Simulation summary

Task: estimate the harmonic transition-state theory on RPBE//rev-vdW-DF2 result for the reaction CHOH* → COH* + H* on Si-terminated ZrSi2(021) (axes c < a < b).
Answer: log10 k_fwd (s⁻¹) at 200 °C 3.6, log10 k_fwd (s⁻¹) at 300 °C 5.2, log10 k_fwd (s⁻¹) at 400 °C 6.4 and log10 of the reverse reaction rate per site in s⁻¹ at unit coverages and 300 °C 3.7

Q: What does harmonic transition-state theory on RPBE//rev-vdW-DF2 give for the reaction Rh(C2H4)2(Cp)* → Rh(C2H4)2* + (Cp)* on Rh(211) precovered with 7.9 O per nm² (1.78 nm² cell) (remark: the layer rearranges into a higher form than its reference, and a lower one may exist; an adsorbate's ring lies on the surface, and has nearly left its metal; an adsorbed state may be short-lived; only an estimate, as no saddle converged; may be too fast, as any rise to the separated fragments isn't counted; the reactant is unbound in this method, so this means little)?
A: The log10 k_fwd (s⁻¹) at 200 °C is 11.3, the log10 k_fwd (s⁻¹) at 300 °C is 11.7 and the log10 k_fwd (s⁻¹) at 400 °C is 12.1.

Q: What does harmonic transition-state theory on rev-vdW-DF2 give for the H2O* → OH* + H* step on the (0001) facet of Ru precovered with 1.3 COD per nm² (1.59 nm² cell, cod: 1,5-cyclooctadiene) (remark: this method missed its lab check on clean surfaces' barriers)?
A: The log10 k_fwd (s⁻¹) at 200 °C is 7.6, the log10 k_fwd (s⁻¹) at 300 °C is 8.4, the log10 k_fwd (s⁻¹) at 400 °C is 9.1 and the log10 of the reverse reaction rate per site in s⁻¹ at unit coverages and 300 °C is 4.1.

Q: What does harmonic transition-state theory on r2SCAN+rVV10//rev-vdW-DF2 give for the reaction Co(EtCp)2* → Co(EtCp)* + (EtCp)* on Si-terminated CoSi2(111) precovered with 5.4 Cl per nm² (1.49 nm² cell) (remark: the same calculation in rev-vdW-DF2 missed its lab check on clean surfaces' barriers; includes a transfer of charge that depends on the cell, and is probably overstated; the saddle has no imaginary mode on a rigid slab; DFT didn't follow the whole path; the saddle is mainly another motion than the bond's breaking; may be too fast, as any rise to the separated fragments isn't counted)?
A: The log10 k_fwd (s⁻¹) at 200 °C is -8.4, the log10 k_fwd (s⁻¹) at 300 °C is -4.9 and the log10 k_fwd (s⁻¹) at 400 °C is -2.4.

Task: estimate the harmonic transition-state theory on rev-vdW-DF2 result for HI* + O* → OH* + I* on the aluminum-terminated (10-11) surface of Ni2Al3 (remark: this method missed its lab check on barriers).
Answer: base-10 logarithm of the per-site forward rate constant in s⁻¹ at 200 °C and unit coverages 10.5, base-10 logarithm of the per-site forward rate constant in s⁻¹ at 300 °C and unit coverages 10.8, base-10 logarithm of the per-site forward rate constant in s⁻¹ at 400 °C and unit coverages 11.0 and log10 of the reverse reaction rate per site in s⁻¹ at unit coverages and 300 °C -0.4

Q: What does harmonic transition-state theory on r2SCAN+rVV10//rev-vdW-DF2 give for the elementary step Hf(NH3)I2* → HfI2* + NH3* on HfN(100) with mixed Hf/N termination (remark: the same calculation in rev-vdW-DF2 missed its lab check on barriers)?
A: The log10 k_fwd (s⁻¹) at 200 °C is 5.8, the log10 k_fwd (s⁻¹) at 300 °C is 7.1, the log10 k_fwd (s⁻¹) at 400 °C is 7.9 and the log10 of the reverse reaction rate per site in s⁻¹ at unit coverages and 300 °C is 5.5.

Task: estimate the harmonic transition-state theory on rev-vdW-DF2 result for Ni(CH2CHCH2)2* → Ni(CH2CHCH2)* + CH2CHCH2* on CH3CH(CH2)CH3-precovered (2.1 nm⁻²) Al/Ni-terminated NiAl(110) (0.94 nm² cell) (remark: this method missed its lab check on clean surfaces' barriers; may be too fast, as any rise to the separated fragments isn't counted).
Answer: log10 k_fwd (s⁻¹) at 200 °C 10.8, log10 k_fwd (s⁻¹) at 300 °C 11.4, log10 k_fwd (s⁻¹) at 400 °C 11.8 and log10(s_r) at 300 °C, with s_r the reactive sticking coefficient without blocking by the layer -0.1

Task: estimate the harmonic transition-state theory on rev-vdW-DF2 result for CH3CH(CH3)OH* → CH3C(CH3)OH* + H* on Ir(111) at a MeCp precoverage of 1.9 nm⁻² (1.61 nm² cell) (remark: this method missed its lab check on clean surfaces' barriers; may be too fast, as any rise to the separated fragments isn't counted).
Answer: log10 k_fwd (s⁻¹) at 200 °C 6.3, log10 k_fwd (s⁻¹) at 300 °C 7.4 and log10 k_fwd (s⁻¹) at 400 °C 8.2

Q: What does harmonic transition-state theory on rev-vdW-DF2 give for the cleavage of CH2CHC* into CHCHC* and H* on the Al/Cu-terminated (101) surface of θ-phase CuAl2 (remark: this method missed its lab check on barriers; the surface itself rearranges)?
A: The log10 k_fwd (s⁻¹) at 200 °C is 2.6, the log10 k_fwd (s⁻¹) at 300 °C is 4.5, the log10 k_fwd (s⁻¹) at 400 °C is 5.8 and the log10 of the reverse reaction rate per site in s⁻¹ at unit coverages and 300 °C is 4.4.

Task: estimate the harmonic transition-state theory on r2SCAN+rVV10//rev-vdW-DF2 result for Ti(C6H6)2* splitting into Ti(C6H6)* and C6H6* on the (111) facet of C54-TiSi2, Si-terminated, with 8.8 Si per nm² preadsorbed (1.82 nm² cell) (remark: the same calculation in rev-vdW-DF2 missed its lab check on clean surfaces' barriers; the search may have missed a lower arrangement of the layer; DFT didn't follow the whole path; may be too fast, as any rise to the separated fragments isn't counted).
Answer: log10 k_fwd (s⁻¹) at 200 °C 6.2, log10 k_fwd (s⁻¹) at 300 °C 7.8, log10 k_fwd (s⁻¹) at 400 °C 8.9 and log₁₀ of the surface reaction probability per collision from the gas phase at 300 °C 0.0

Task: estimate the harmonic transition-state theory on rev-vdW-DF2 result for Mo(NH3)P(PF3)3* → MoP(PF3)3* + NH3* on the Mo/N-terminated β-Mo2N(001) surface (remark: this method missed its lab check on barriers).
Answer: log10 k_fwd (s⁻¹) at 200 °C 11.8, log10 k_fwd (s⁻¹) at 300 °C 12.1 and log10 k_fwd (s⁻¹) at 400 °C 12.3

Q: What does harmonic transition-state theory on RPBE//rev-vdW-DF2 give for the reaction Hf(CH3O)(MeCp)2(CH3)* + H* → Hf(CH3O)(MeCp)(CH3)* + MeCpH* on Si-terminated HfSi(210) (axes b < c < a) (MeCpH: 1-methylcyclopentadiene) (remark: the path may rise further; only an estimate, as no saddle converged)?
A: The base-10 logarithm of the per-site forward rate constant in s⁻¹ at 200 °C and unit coverages is -2.3, the base-10 logarithm of the per-site forward rate constant in s⁻¹ at 300 °C and unit coverages is 0.5, the base-10 logarithm of the per-site forward rate constant in s⁻¹ at 400 °C and unit coverages is 2.5 and the log10 of the reverse reaction rate per site in s⁻¹ at unit coverages and 300 °C is -4.0.

Task: estimate the harmonic transition-state theory on RPBE//rev-vdW-DF2 result for the reaction acac* → CH3C(CH)O* + CH3CO* on Al/Cu-terminated η2-CuAl(001) (axes b < c < a) (acac: acetylacetonate).
Answer: log10 k_fwd (s⁻¹) at 200 °C 4.4, log10 k_fwd (s⁻¹) at 300 °C 5.7, log10 k_fwd (s⁻¹) at 400 °C 6.5 and log10 of the reverse reaction rate per site in s⁻¹ at unit coverages and 300 °C 5.4

Task: estimate the harmonic transition-state theory on rev-vdW-DF2 result for MoO2I2* → MoO2I* + I* on the Si-terminated Mo5Si3(110) surface (remark: this method missed its lab check on barriers; close to its periodic image, so may depend on the cell's size; it probably has a faster way to split; no saddle, as the path falls straight to the products).
Answer: log10 k_fwd (s⁻¹) at 200 °C 9.8, log10 k_fwd (s⁻¹) at 300 °C 10.2, log10 k_fwd (s⁻¹) at 400 °C 10.4, log10 of the reverse reaction rate per site in s⁻¹ at unit coverages and 300 °C 3.7 and log₁₀ of the surface reaction probability per collision from the gas phase at 300 °C 0.0

Task: estimate the harmonic transition-state theory on r2SCAN+rVV10//rev-vdW-DF2 result for the dissociation of adsorbed CCHCH2O into adsorbed CH2CHC and O on Pt(111) (remark: the same calculation in rev-vdW-DF2 missed its lab check on barriers).
Answer: log10 k_fwd (s⁻¹) at 200 °C 0.3, log10 k_fwd (s⁻¹) at 300 °C 2.6, log10 k_fwd (s⁻¹) at 400 °C 4.3 and log10 of the reverse reaction rate per site in s⁻¹ at unit coverages and 300 °C 0.1

Q: What does harmonic transition-state theory on rev-vdW-DF2 give for MoO2Br2(ads) → MoOBr2(ads) + O(ads) on Mo(110) at an Al precoverage of 14.3 nm⁻² (1.12 nm² cell) (remark: this method missed its lab check on clean surfaces' barriers; an adsorbed state may be short-lived; it may split as it lands; the barrier may be far too high, as the top wasn't joined to the reactant; no saddle, as the path falls straight to the products; may be too fast, as any rise to the separated fragments isn't counted)?
A: The log10 k_fwd (s⁻¹) at 200 °C is 9.0, the log10 k_fwd (s⁻¹) at 300 °C is 9.6 and the log10 k_fwd (s⁻¹) at 400 °C is 10.1.

Q: What does harmonic transition-state theory on r2SCAN+rVV10//rev-vdW-DF2 give for Ta(CH3)(NH3)Cl2* → Ta(CH3)(NH2)Cl2* + H* on the N-terminated ε-TaN(10-11) surface (remark: the same calculation in rev-vdW-DF2 missed its lab check on barriers)?
A: The log10 k_fwd (s⁻¹) at 200 °C is 4.6, the log10 k_fwd (s⁻¹) at 300 °C is 6.1 and the log10 k_fwd (s⁻¹) at 400 °C is 7.2.

Task: estimate the harmonic transition-state theory on RPBE//rev-vdW-DF2 result for the decomposition of SiH2Cl2* to SiH2Cl* + Cl* over Ni/Si-terminated NiSi(111) in the presence of coadsorbed CO (8.6 nm⁻²) (1.16 nm² cell) (remark: the surface itself rearranges; the barrier may be too high, as the path starts above the reactants' lowest state; the layer rearranges into a higher form than its reference, and a lower one may exist; the reactant is unbound in this method, so this means little).
Answer: log10 k_fwd (s⁻¹) at 200 °C -29.4, log10 k_fwd (s⁻¹) at 300 °C -22.3 and log10 k_fwd (s⁻¹) at 400 °C -17.2

Task: estimate the harmonic transition-state theory on rev-vdW-DF2 result for the Al(CH3)2Br–Cl bond-breaking step Al(CH3)2BrCl* → Al(CH3)2Br* + Cl* on Al-terminated D023-ZrAl3(110) (remark: this method missed its lab check on barriers).
Answer: log10 k_fwd (s⁻¹) at 200 °C 7.5, log10 k_fwd (s⁻¹) at 300 °C 8.4, log10 k_fwd (s⁻¹) at 400 °C 9.0 and log10 of the reverse reaction rate per site in s⁻¹ at unit coverages and 300 °C 5.1

Q: What does harmonic transition-state theory on rev-vdW-DF2 give for the dissociation of adsorbed OH into adsorbed H and O on Al/Ru-terminated RuAl(110) (remark: this method missed its lab check on barriers)?
A: The log10 k_fwd (s⁻¹) at 200 °C is 5.6, the log10 k_fwd (s⁻¹) at 300 °C is 6.9, the log10 k_fwd (s⁻¹) at 400 °C is 7.7 and the log10 of the reverse reaction rate per site in s⁻¹ at unit coverages and 300 °C is 1.2.

Q: What does harmonic transition-state theory on rev-vdW-DF2 give for SiH2Cl2* dissociation to SiH2Cl* + Cl* over Cl-precovered (8.0 nm⁻²), Si-terminated tetragonal WSi2(112) (1.24 nm² cell) (remark: this method missed its lab check on clean surfaces' barriers; the surface itself rearranges; the layer rearranges into a lower form than its reference; the layer has a lower arrangement that the search missed; the barrier may be too high, as the path starts above the reactants' lowest state; counts from the reactant's rearranged layer; the top may be too high, as its layer is in a higher form than the reactant's; may include a further rebuilding of the surface)?
A: The log10 k_fwd (s⁻¹) at 200 °C is -11.4, the log10 k_fwd (s⁻¹) at 300 °C is -7.3 and the log10 k_fwd (s⁻¹) at 400 °C is -4.4.

Task: estimate the harmonic transition-state theory on RPBE//rev-vdW-DF2 result for the reaction Mo(cyclo[CCHCHCHCH])(Cp)* → Mo(Cp)* + cyclo[CCHCHCHCH]* on Si-terminated hexagonal MoSi2(10-11) (remark: the saddle has no imaginary mode on a rigid slab).
Answer: log10 k_fwd (s⁻¹) at 200 °C 10.0, log10 k_fwd (s⁻¹) at 300 °C 10.5, log10 k_fwd (s⁻¹) at 400 °C 10.8 and log10 of the reverse reaction rate per site in s⁻¹ at unit coverages and 300 °C 7.8

Task: estimate the harmonic transition-state theory on RPBE//rev-vdW-DF2 result for the elementary step CHCHCC* → CHCC* + CH* on Ti5Si3(0001) with mixed Si/Ti termination (remark: the program warned about an electronic state; a much lower path may exist).
Answer: log10 k_fwd (s⁻¹) at 200 °C -5.4, log10 k_fwd (s⁻¹) at 300 °C -2.2, log10 k_fwd (s⁻¹) at 400 °C 0.1 and log10 of the reverse reaction rate per site in s⁻¹ at unit coverages and 300 °C -8.3

Q: What does harmonic transition-state theory on rev-vdW-DF2 give for the reaction Ru(chd)(CO)* → Ru(chd)* + CO* on Ru/Si-terminated CsCl-type RuSi(110) precovered with 14.4 Si per nm² (0.97 nm² cell, chd: 1,3-cyclohexadiene) (remark: this method missed its lab check on clean surfaces' barriers; the surface itself rearranges; the saddle has no imaginary mode on a rigid slab)?
A: The log10 k_fwd (s⁻¹) at 200 °C is -0.3, the log10 k_fwd (s⁻¹) at 300 °C is 1.9 and the log10 k_fwd (s⁻¹) at 400 °C is 3.4.